Calculated properties

Calculations on perovskite SrZrO3 with 1 Sr for Zr and 1 O vacancy in 8 formula units (lowest arrangement found, stress-free, space group P1, pseudocubic axes a ≤ b ≤ c, single domain at 0 K and fixed strain) with DFT (LDA) (remark: the same calculation in r2SCAN+rVV10 missed its lab check; the cell is polar, so this may be a frozen ferroelectric's response) yield a lowest eigenvalue of ε(0) of 28.2, a second-largest eigenvalue of the total (electronic + ionic) dielectric tensor of 28.9 and a largest principal static dielectric constant of 34.4.

With G0W0@ωB97X-D3(BJ)//ωB97X-D3(BJ), we obtain for gaseous WOCl4(NHMe2) (name: tetrachloro(dimethylamine)oxotungsten) (remark: not checked against measurements) a binding energy of occupied level 13 counted down from the HOMO, degenerate levels counted once of 14.8 eV, a binding energy of occupied level 14 counted down from the HOMO, degenerate levels counted once of 14.9 eV, a binding energy of occupied level 15 counted down from the HOMO, degenerate levels counted once of 16.1 eV, a binding energy of occupied level 16 counted down from the HOMO, degenerate levels counted once of 16.9 eV, a binding energy of occupied level 17 counted down from the HOMO, degenerate levels counted once of 17.9 eV and a binding energy of occupied level 18 counted down from the HOMO, degenerate levels counted once of 22.1 eV.

Calculations on an N atom (bonded to 2 C and Ta, and to Al of the surface; one of 2 alike) of intact adsorbed Ta(NtBu)(NEt2)3 on pristine α-Al2O3(0001) (surface concentration Γ = 0.73 nm⁻²) with r2SCAN on r2SCAN+rVV10 geometries (remark: partly dissociated, with a bond stretched by over 18%) yield a N Bader charge (ground state) of -1.45 e, a Q_Bader of N (final state, incl. core-hole charge) of -1.29 e, a gain in QTAIM electron population of the adsorbate due to the core hole (exaggerates the charge transfer) of 0.14 and a spread of initial-state N 1s binding-energy shifts over like sites (maximum minus minimum) of 0.15 eV.

Calculations on an O atom (neighbours In at 2.08 Å (which has 4 O), In at 2.10 Å (6 O), In at 2.11 Å (5 O), In at 2.23 Å (6 O); 2.82 Å from the defect) at an O vacancy (charge +2; the missing O was bonded to 4 In; nearest metals In at 2.4 Å, In at 2.6 Å, In at 2.6 Å, In at 2.7 Å and Ga at 3.8 Å) in amorphous 3:2:1 indium-gallium-zinc oxide (broadened by 1 eV, energy scale aligned to the experimental peak of ZnO) with r2SCAN with half a core hole (remark: not checked against measurements; a learned potential made the glass) yield a peak absorption cross section at the oxygen K edge (1st peak out of 3) of 0.82 Mb, a X-ray absorption cross-section σ at the 2nd of 3 O K-edge peaks of 0.97 Mb and an O K-edge XAS peak height (absolute cross section, 3rd of 3 peaks) of 0.87 Mb.